DFT results

Task: estimate the ωB97M-V//ωB97X-D3(BJ) result for the gas-phase dissociation Te(OMe)2⁻ → Te(OMe)⁻ + OCH3 (remark: not checked against measurements).
Answer: dissociation energy at 0 K 1.58 eV

Q: What does RPBE give for B at the Σ9 (114)[1-10] symmetric tilt grain boundary in bcc W (one solute atom per 0.85 nm²) (remark: only its sign in r2SCAN was checked against measurements)?
A: The Rice-Wang ΔW_sep per solute, no solute migration to a better surface site after cleavage (< 0 embrittling) is 0.56 eV.

Q: What does r2SCAN give for silicon (Fd-3m) (strained along the (111) plane normal, no lateral cell relaxation)?
A: The in-plane normal stress component parallel to [1-10] at the stress maximum (positive if tensile) is 2.93 GPa, the in-plane normal stress component orthogonal to [1-10] at the stress maximum (positive if tensile) is 2.93 GPa, the min. Si-Si distance at max. stress (neighbors defined at zero strain) is 2.41 Å and the largest separation of initially neighboring silicon atoms at the highest stress reached is 2.78 Å.

Q: What does PBEsol on r2SCAN geometries give for P_Ta substitutional defect in amorphous Ta36Si14N50 (site average) (remark: not checked against measurements; a learned potential made the glass; only 1 site gave a value; sites were chosen for an easy hop of the host's atom)?
A: The migration barrier into a neighboring Ta vacancy is 1.41 eV.